Crystal; Symmetry; System; Method; Remark; Result
silicon carbodiimide nitride; Aea2; Zr substitutional on C; r2SCAN with HSE06 band edges + a polaron self-interaction correction; such peaks were too low in GaN; free-to-bound emission peak (radiative electron capture, initial q = +1) 3.03 eV
OCH₃-functionalized α-cristobalite SiO₂(101) (4.9 groups/nm²); -; Hf atom (bonded to 4 Cl, and to 2 O of the surface) of intact adsorbed HfCl4, surface coverage 0.61 nm⁻²; HSE06 ΔSCF on r2SCAN+rVV10 geometries; "not checked against measurements; less sure for a transition metal in a compound"; ΔBE(Hf 4f7/2) vs. gas-phase HfCl₄ (reference Hf bonded to 4 Cl) -2.24 eV
a single In adatom at an A step (with a square microfacet) of Re(0001); -; -; transition-state theory on RPBE with r2SCAN+rVV10's prefactor; "the same calculation in r2SCAN+rVV10 missed its lab check on barriers; the prefactor is assumed, and may be tenfold off"; "exchange-mediated step-descent rate per path, 25 °C 0.039 s⁻¹; exchange-mediated step-descent rate per path, 100 °C 20 s⁻¹; exchange-mediated step-descent rate per path, 250 °C 24000 s⁻¹; exchange-mediated step-descent rate per path, 400 °C 1.2e+06 s⁻¹"
hydroxylated α-Al2O3(0001), with 15.3 bridging OH per nm²; -; band of the scissor of CH2 bonded to C and Si (one mode per cell) at the reacting site after the step O-H* + Si(nPr)Cl3 → O-Si(nPr)Cl2* + HCl, 1.4 nm² cell; rev-vdW-DF2; "not checked against measurements; the product may have lower forms"; out-of-plane IR intensity per cell 1.2 km/mol
SnF₄ (001); -; "ligand transfer F* + TiCl4 → Cl* + TiFCl3, which hands Cl to a top Sn atom (originally bonded to 6 F; already with 2 Cl in place of as many F), A = 1.65 nm² per surface cell"; transition-state theory on ωB97M-V//r2SCAN+rVV10; "r2SCAN+rVV10 missed its lab check on barriers; a higher saddle may lie on the way; a lower path may exist"; "log10 of the pseudo-first-order rate constant in s⁻¹ per free site, from the gas at 1 Torr and 150 °C -7.2; log10 of the pseudo-first-order rate constant in s⁻¹ per free site, from the gas at 1 Torr and 250 °C -5.9; log10 of the pseudo-first-order rate constant in s⁻¹ per free site, from the gas at 1 Torr and 350 °C -5.0; log10 of the rate constant (s⁻¹) from the adsorbed state at 150 °C -0.1; log10 of the rate constant (s⁻¹) from the adsorbed state at 250 °C 2.0; log10 of the rate constant (s⁻¹) from the adsorbed state at 350 °C 3.5"
amorphous In-Ga-Zn oxide (In:Ga:Zn = 3:2:1); -; "O atom (neighbours Ga at 1.90 Å (which has 4 O), In at 2.28 Å (5 O), In at 2.34 Å (6 O), In at 2.35 Å (5 O); 2.48 Å from the defect) at an O vacancy (charge 0; the missing O was bonded to 4 In; nearest metals In at 1.7 Å, In at 2.1 Å, In at 2.1 Å, In at 2.3 Å and Ga at 3.3 Å), 1 eV broadening, energy scale calibrated to ZnO's measured peak"; LAK with a full core hole on r2SCAN geometries; "such values missed their lab check; a learned potential made the glass"; "O K-edge onset energy (σ = 0.25 Mb) 531.25 eV; O K-edge absorption centroid position in the 528–548 eV window 538.02 eV; O K-edge XAS peak position (1st of 2 peaks) 534.1 eV; O K-edge XAS peak position (peak 2 of 2) 536.9 eV"
reaction Ir(EtCp)(cod)* → Ir(cyclo[C(CHCH3)CHCHCHCH])(cod)* + H* on Ir(211) precovered with 1.1 (EtCp) per nm²; -; 1.82 nm² cell, cod: 1,5-cyclooctadiene; harmonic transition-state theory on optB88-vdW//rev-vdW-DF2; "the same calculation in rev-vdW-DF2 missed its lab check on clean surfaces' barriers; the layer rearranges into a higher form than its reference, and a lower one may exist; the search may have missed a lower arrangement of the layer; any barrier to entering the layer is left out; may be too fast, as any rise to the separated fragments isn't counted"; log10 γ (reaction probability per gas-phase collision with the surface, no blocking by the layer, 300 °C) 0.0
amorphous Ga-Zn oxide (Ga:Zn = 1:2); -; "O atom (bonded to 2 Ga and 1 Zn; 3.83 Å from the defect) at interstitial H (charge +1; as a hydroxyl; nearest metals Ga at 2.4 Å, Zn at 2.5 Å, Zn at 2.5 Å, Zn at 2.7 Å and Zn at 2.7 Å)"; LAK on r2SCAN geometries; "such values missed their lab check; a learned potential made the glass; includes a lasting rearrangement of the glass"; electric quadrupole coupling constant C_Q of the O-17 nucleus 4.67 MHz